Relaxed structures from a DFT study of Mo on Sn's site in SnO2 (P42/mnm)

They can include metastable forms and reference structures, such as a clean host or a free molecule. Learned potentials proposed many of the starting structures, and made any amorphous part.

A periodic cell (MoO80Sn39, net moment 2 μB), relaxed in HSE06:
120
Lattice="9.5191 -4.7596 -6.4013 -4.7596 -9.5191 6.4013 -9.5191 4.7596 -6.4013" pbc="T T T"
O 0.909 -0.909 -11.232
O 1.449 -3.296 -9.605
O -1.457 -1.459 -9.6
O -3.301 1.459 -9.598
O -3.841 -5.69 -7.997
O -0.928 -3.842 -8
O 3.835 -3.838 -8.004
Sn -2.383 -2.379 -8
Sn 2.375 -2.379 -8.004
O -3.841 -0.92 -8
O 0.919 -0.92 -8.004
O -5.686 0.925 -8.003
O -3.339 -8.099 -6.401
O -1.47 -6.232 -6.402
O 3.302 -6.217 -6.402
Sn -4.764 -4.759 -6.401
Sn -0.006 -4.764 -6.402
Sn 4.757 -4.755 -6.402
O -3.304 -3.303 -6.401
O 1.454 -3.304 -6.404
O 6.212 -3.297 -6.401
O -6.221 -1.456 -6.401
O -1.46 -1.459 -6.401
Sn -4.765 0.007 -6.401
Sn 0 0 -6.401
O -8.057 1.452 -6.402
O -3.302 1.461 -6.399
O -5.679 -8.599 -4.805
O -0.93 -8.603 -4.805
O 3.842 -8.596 -4.801
Sn -7.131 -7.147 -4.799
Sn -2.39 -7.147 -4.8
Sn 2.38 -7.14 -4.802
Sn 7.145 -7.128 -4.8
O -3.842 -5.687 -4.803
O 0.917 -5.685 -4.804
O 5.686 -5.675 -4.803
O -5.679 -3.835 -4.799
O -0.928 -3.842 -4.803
O 3.835 -3.839 -4.801
Sn -7.14 -2.38 -4.8
Sn -2.383 -2.379 -4.802
Sn 2.377 -2.381 -4.804
O -8.6 -0.923 -4.799
O -3.841 -0.921 -4.802
O 0.922 -0.923 -4.804
O -5.684 0.926 -4.798
Sn -7.146 2.386 -4.805
O -1.466 -10.973 -3.203
Sn -4.765 -9.514 -3.206
Sn -0.001 -9.521 -3.2
Sn 4.764 -9.52 -3.2
O -3.3 -8.063 -3.198
O 1.457 -8.062 -3.202
O 6.22 -8.06 -3.202
O -6.215 -6.216 -3.197
O -1.46 -6.219 -3.203
O 3.301 -6.217 -3.202
Sn -9.518 -4.763 -3.202
Sn -4.758 -4.759 -3.199
Sn -0.002 -4.761 -3.203
Sn 4.758 -4.756 -3.199
O -8.061 -3.302 -3.199
O -3.299 -3.3 -3.198
O 1.455 -3.303 -3.204
O -10.98 -1.459 -3.199
O -6.217 -1.458 -3.199
O -1.46 -1.456 -3.203
Sn -9.524 0.001 -3.201
Sn -4.759 0.002 -3.201
Sn 0.005 -0.005 -3.196
O -3.294 1.453 -3.198
Sn 2.387 -11.905 -1.596
O 0.924 -10.445 -1.604
O -5.682 -8.596 -1.598
O -0.919 -8.598 -1.599
O 3.841 -8.596 -1.603
Sn -7.137 -7.138 -1.598
Sn -2.376 -7.14 -1.599
Sn 2.38 -7.14 -1.601
O -8.595 -5.68 -1.6
O -3.832 -5.677 -1.598
O 0.919 -5.684 -1.603
O -10.446 -3.844 -1.599
O -5.677 -3.834 -1.597
O -0.918 -3.833 -1.598
Sn -11.905 -2.391 -1.602
Sn -7.14 -2.38 -1.6
Sn -2.37 -2.372 -1.601
Sn 2.372 -2.373 -1.602
O -8.602 -0.923 -1.6
O -3.83 -0.916 -1.596
O 0.919 -0.92 -1.596
O -1.458 -10.98 -0.003
O 3.297 -10.971 0.001
Sn 0.005 -9.526 0
O -3.3 -8.06 0
O 1.461 -8.063 0
O -10.972 -6.222 -0.001
O -6.214 -6.215 0.002
O -1.456 -6.216 0
Sn -9.517 -4.764 0
Sn -4.754 -4.755 0.001
Sn 0.004 -4.761 -0.001
O -8.062 -3.302 0
O -3.289 -3.287 0
O -1.421 -1.421 0
Mo 0 0 0
O 0.926 -10.444 1.602
O -5.679 -8.599 1.603
O -0.919 -8.599 1.599
Sn -7.135 -7.14 1.602
Sn -2.376 -7.14 1.599
O -8.595 -5.681 1.603
O -3.832 -5.677 1.599
O -0.919 -3.829 1.595
O -1.459 -10.978 3.197
O -3.303 -8.06 3.198
O -6.209 -6.223 3.204
O -5.668 -8.61 4.831

A periodic cell (MoO80Sn39, charge +1, net moment 1 μB), relaxed in HSE06:
120
Lattice="9.5191 -4.7596 -6.4013 -4.7596 -9.5191 6.4013 -9.5191 4.7596 -6.4013" pbc="T T T"
O 0.893 -0.892 -11.271
O 1.444 -3.282 -9.611
O -1.45 -1.455 -9.61
Sn 0 0 -9.595
O -3.28 1.443 -9.612
O -3.847 -5.704 -7.992
O -0.928 -3.845 -8
O 3.84 -3.838 -8.008
Sn -2.379 -2.381 -7.997
Sn 2.38 -2.38 -8.002
O -3.831 -0.923 -8.003
O 0.921 -0.921 -8.005
O -5.672 0.922 -8.005
O -3.386 -8.144 -6.401
O -1.486 -6.244 -6.401
O 3.303 -6.218 -6.401
Sn -4.765 -4.755 -6.401
Sn -0.002 -4.763 -6.401
Sn 4.752 -4.755 -6.401
O -3.301 -3.307 -6.401
O 1.458 -3.303 -6.401
O 6.215 -3.301 -6.401
O -6.217 -1.459 -6.401
O -1.454 -1.46 -6.401
Sn -4.756 -0.003 -6.401
Sn 0 0 -6.401
O -8.057 1.457 -6.401
O -3.3 1.459 -6.401
O -5.652 -8.627 -4.87
O -0.945 -8.604 -4.811
O 3.846 -8.595 -4.802
Sn -7.147 -7.133 -4.807
Sn -2.379 -7.137 -4.788
Sn 2.38 -7.139 -4.801
Sn 7.138 -7.142 -4.788
O -3.847 -5.704 -4.81
O 0.913 -5.684 -4.802
O 5.704 -5.675 -4.811
O -5.68 -3.842 -4.798
O -0.928 -3.845 -4.803
O 3.84 -3.838 -4.795
Sn -7.139 -2.38 -4.8
Sn -2.379 -2.381 -4.806
Sn 2.38 -2.38 -4.801
O -8.598 -0.917 -4.798
O -3.831 -0.923 -4.8
O 0.921 -0.921 -4.798
O -5.673 0.922 -4.798
Sn -7.131 2.374 -4.807
O -1.479 -10.963 -3.21
Sn -0.007 -9.514 -3.201
Sn 4.76 -9.523 -3.199
O -3.31 -8.064 -3.209
O 1.454 -8.059 -3.203
O 6.223 -8.065 -3.195
O -6.204 -6.237 -3.21
O -1.463 -6.213 -3.195
O 3.306 -6.219 -3.203
Sn -9.526 -4.755 -3.2
Sn -4.759 -4.764 -3.202
Sn 0 -4.755 -3.199
Sn 4.767 -4.765 -3.201
O -8.065 -3.3 -3.198
O -3.296 -3.306 -3.206
O 1.444 -3.282 -3.192
O -10.982 -1.454 -3.206
O -6.213 -1.46 -3.198
O -1.45 -1.455 -3.193
Sn -9.52 0.004 -3.202
Sn -4.753 -0.005 -3.2
Sn 0 0 -3.208
O -3.28 1.444 -3.191
Sn 2.372 -11.893 -1.594
O 0.913 -10.441 -1.603
O -5.681 -8.598 -1.603
O -0.928 -8.596 -1.602
O 3.839 -8.602 -1.604
Sn -7.139 -7.139 -1.601
Sn -2.381 -7.138 -1.596
Sn 2.38 -7.139 -1.602
O -8.6 -5.681 -1.607
O -3.832 -5.674 -1.598
O 0.921 -5.677 -1.604
O -10.464 -3.844 -1.59
O -5.673 -3.835 -1.6
O -0.913 -3.815 -1.591
Sn -11.898 -2.377 -1.613
Sn -7.139 -2.38 -1.6
Sn -2.381 -2.383 -1.613
Sn 2.388 -2.386 -1.594
O -8.606 -0.924 -1.599
O -3.815 -0.915 -1.59
O 0.893 -0.892 -1.531
O -1.46 -10.978 0
O 3.297 -10.976 0
Sn -0.004 -9.516 0
O -3.305 -8.059 0
O 1.457 -8.06 0
O -10.975 -6.218 0
O -6.217 -6.216 0
O -1.458 -6.212 0
Sn -9.512 -4.764 0
Sn -4.757 -4.756 0
Sn 0.005 -4.764 0
O -8.063 -3.301 0
O -3.273 -3.275 0
O -1.374 -1.375 0
Mo 0 0 0
O 0.913 -10.441 1.604
O -5.681 -8.598 1.603
O -0.928 -8.596 1.602
Sn -7.139 -7.139 1.601
Sn -2.381 -7.138 1.596
O -8.6 -5.681 1.607
O -3.832 -5.674 1.598
O -0.913 -3.815 1.591
O -1.479 -10.963 3.21
O -3.31 -8.064 3.209
O -6.204 -6.237 3.209
O -5.652 -8.627 4.87

A periodic cell (MoO80Sn39, charge +2), relaxed in HSE06:
120
Lattice="9.5191 -4.7596 -6.4013 -4.7596 -9.5191 6.4013 -9.5191 4.7596 -6.4013" pbc="T T T"
O 0.888 -0.885 -11.368
O 1.442 -3.27 -9.625
O -1.425 -1.439 -9.639
Sn 0.001 -0.001 -9.584
O -3.264 1.434 -9.628
O -3.849 -5.702 -7.99
O -0.915 -3.839 -8.005
O 3.846 -3.836 -8.014
Sn -2.363 -2.385 -7.998
Sn 2.384 -2.381 -8.006
O -3.804 -0.929 -8.012
O 0.923 -0.922 -8.011
O -5.642 0.902 -8.005
O -3.385 -8.135 -6.401
O -1.484 -6.231 -6.401
O 3.301 -6.217 -6.401
Sn 0.009 -4.759 -6.401
Sn 4.746 -4.755 -6.401
Sn -4.761 -4.745 -6.401
O -3.291 -3.304 -6.401
O 1.464 -3.3 -6.401
O 6.202 -3.285 -6.401
O -6.205 -1.465 -6.401
O -1.442 -1.461 -6.401
Sn -4.727 -0.029 -6.401
Sn 0 0 -6.401
O -8.04 1.441 -6.401
O -3.291 1.451 -6.401
O -5.648 -8.635 -4.968
O -0.953 -8.601 -4.821
O 3.846 -8.598 -4.798
Sn 7.135 -7.154 -4.796
Sn -7.188 -7.091 -4.813
Sn -2.375 -7.125 -4.796
Sn 2.38 -7.139 -4.8
O -3.849 -5.702 -4.813
O 0.914 -5.681 -4.798
O 5.713 -5.677 -4.821
O -5.681 -3.842 -4.798
O -0.915 -3.839 -4.798
O 3.846 -3.836 -4.789
Sn -7.139 -2.38 -4.8
Sn -2.363 -2.385 -4.804
Sn 2.384 -2.381 -4.797
O -8.598 -0.918 -4.798
O -3.804 -0.928 -4.79
O 0.923 -0.922 -4.792
O -5.642 0.902 -4.798
Sn -7.091 2.332 -4.813
O -1.495 -10.953 -3.226
Sn -0.021 -9.498 -3.209
Sn 4.759 -9.519 -3.196
O -3.334 -8.08 -3.237
O 1.449 -8.056 -3.203
O 6.235 -8.061 -3.194
O -6.201 -6.249 -3.224
O -1.476 -6.217 -3.195
O 3.311 -6.223 -3.203
Sn -4.76 -4.76 -3.206
Sn 0.001 -4.759 -3.196
Sn 4.781 -4.781 -3.209
Sn -9.54 -4.739 -3.192
O -8.07 -3.296 -3.198
O -3.284 -3.302 -3.207
O 1.442 -3.27 -3.178
O -10.995 -1.458 -3.207
O -6.208 -1.463 -3.198
O -1.425 -1.439 -3.164
Sn -9.518 0 -3.206
Sn -4.739 -0.021 -3.192
Sn 0.001 -0.001 -3.219
O -3.264 1.435 -3.175
Sn 2.331 -11.85 -1.588
O 0.882 -10.421 -1.604
O -5.682 -8.598 -1.611
O -0.955 -8.59 -1.611
O 3.838 -8.601 -1.604
Sn -7.143 -7.139 -1.605
Sn -2.396 -7.134 -1.597
Sn 2.38 -7.139 -1.601
O -8.604 -5.683 -1.612
O -3.844 -5.68 -1.604
O 0.922 -5.677 -1.604
O -10.472 -3.842 -1.58
O -5.673 -3.838 -1.604
O -0.91 -3.817 -1.589
Sn -11.894 -2.365 -1.606
Sn -7.139 -2.38 -1.602
Sn -2.384 -2.395 -1.606
Sn 2.428 -2.427 -1.588
O -8.605 -0.922 -1.603
O -3.807 -0.918 -1.58
O 0.888 -0.885 -1.434
O -1.468 -10.971 0
O 3.281 -10.961 0
Sn -0.033 -9.49 0
O -3.317 -8.058 0
O 1.446 -8.053 0
O -10.961 -6.235 0
O -6.222 -6.22 0
O -1.469 -6.215 0
Sn -9.505 -4.764 0
Sn -4.768 -4.76 0
Sn 0.002 -4.774 0
O -8.06 -3.302 0
O -3.275 -3.288 0
O -1.374 -1.384 0
Mo -0.001 0.001 0
O 0.882 -10.421 1.604
O -5.682 -8.598 1.611
O -0.955 -8.59 1.611
Sn -7.143 -7.139 1.604
Sn -2.396 -7.134 1.597
O -8.604 -5.683 1.612
O -3.844 -5.68 1.604
O -0.91 -3.817 1.589
O -1.495 -10.953 3.226
O -3.334 -8.08 3.237
O -6.201 -6.249 3.224
O -5.648 -8.635 4.968

A periodic cell (MoO80Sn39, charge +1, net moment 1 μB), relaxed in HSE06:
120
Lattice="9.5191 -4.7596 -6.4013 -4.7596 -9.5191 6.4013 -9.5191 4.7596 -6.4013" pbc="T T T"
O 0.893 -0.892 -11.272
O 1.445 -3.282 -9.612
O -1.45 -1.455 -9.611
Sn 0 0 -9.595
O -3.28 1.443 -9.612
O -3.846 -5.704 -7.993
O -0.927 -3.846 -8.001
O 3.841 -3.839 -8.009
Sn -2.378 -2.381 -7.998
Sn 2.38 -2.38 -8.003
O -3.831 -0.924 -8.004
O 0.922 -0.921 -8.006
O -5.672 0.922 -8.006
O -3.385 -8.144 -6.402
O -1.486 -6.244 -6.402
O 3.304 -6.218 -6.402
Sn -4.765 -4.755 -6.402
Sn -0.002 -4.764 -6.402
Sn 4.753 -4.756 -6.402
O -3.301 -3.307 -6.402
O 1.458 -3.304 -6.402
O 6.216 -3.301 -6.402
O -6.216 -1.459 -6.402
O -1.454 -1.461 -6.402
Sn -4.755 -0.003 -6.402
Sn 0 0 -6.402
O -8.056 1.457 -6.402
O -3.299 1.458 -6.402
O -5.652 -8.627 -4.871
O -0.944 -8.604 -4.812
O 3.847 -8.595 -4.803
Sn -7.147 -7.133 -4.808
Sn -2.378 -7.137 -4.789
Sn 2.38 -7.14 -4.802
Sn 7.139 -7.142 -4.789
O -3.846 -5.704 -4.811
O 0.914 -5.684 -4.803
O 5.705 -5.675 -4.812
O -5.68 -3.843 -4.799
O -0.927 -3.846 -4.804
O 3.841 -3.839 -4.796
Sn -7.139 -2.38 -4.801
Sn -2.378 -2.381 -4.807
Sn 2.38 -2.38 -4.802
O -8.598 -0.918 -4.798
O -3.831 -0.924 -4.801
O 0.922 -0.921 -4.799
O -5.672 0.922 -4.799
Sn -7.131 2.373 -4.808
O -1.479 -10.963 -3.211
Sn -0.006 -9.514 -3.202
Sn 4.76 -9.524 -3.2
O -3.309 -8.065 -3.21
O 1.454 -8.06 -3.204
O 6.223 -8.066 -3.196
O -6.203 -6.238 -3.21
O -1.463 -6.214 -3.196
O 3.306 -6.22 -3.204
Sn -9.526 -4.755 -3.201
Sn -4.759 -4.764 -3.203
Sn 0 -4.755 -3.2
Sn 4.767 -4.765 -3.202
O -8.065 -3.3 -3.199
O -3.296 -3.306 -3.207
O 1.445 -3.282 -3.193
O -10.982 -1.454 -3.207
O -6.213 -1.46 -3.199
O -1.45 -1.455 -3.194
Sn -9.519 0.004 -3.203
Sn -4.752 -0.005 -3.201
Sn 0 0 -3.209
O -3.28 1.443 -3.192
Sn 2.372 -11.893 -1.595
O 0.913 -10.441 -1.604
O -5.68 -8.598 -1.604
O -0.928 -8.596 -1.603
O 3.839 -8.602 -1.605
Sn -7.139 -7.139 -1.602
Sn -2.38 -7.138 -1.597
Sn 2.38 -7.14 -1.602
O -8.599 -5.681 -1.607
O -3.831 -5.674 -1.599
O 0.921 -5.677 -1.605
O -10.463 -3.844 -1.591
O -5.672 -3.835 -1.601
O -0.913 -3.816 -1.592
Sn -11.897 -2.377 -1.614
Sn -7.139 -2.38 -1.601
Sn -2.38 -2.383 -1.614
Sn 2.388 -2.386 -1.595
O -8.606 -0.925 -1.6
O -3.815 -0.916 -1.591
O 0.893 -0.892 -1.532
O -1.46 -10.978 -0.001
O 3.297 -10.976 -0.001
Sn -0.003 -9.517 -0.001
O -3.305 -8.059 -0.001
O 1.457 -8.06 -0.001
O -10.974 -6.219 -0.001
O -6.217 -6.216 -0.001
O -1.458 -6.213 -0.001
Sn -9.512 -4.764 -0.001
Sn -4.757 -4.756 -0.001
Sn 0.006 -4.764 -0.001
O -8.062 -3.302 -0.001
O -3.273 -3.275 -0.001
O -1.373 -1.376 -0.001
Mo 0 0 -0.001
O 0.913 -10.442 1.603
O -5.68 -8.598 1.602
O -0.928 -8.596 1.601
Sn -7.139 -7.139 1.6
Sn -2.38 -7.138 1.595
O -8.599 -5.681 1.606
O -3.831 -5.674 1.597
O -0.913 -3.816 1.59
O -1.479 -10.963 3.209
O -3.309 -8.065 3.208
O -6.203 -6.238 3.208
O -5.652 -8.627 4.869
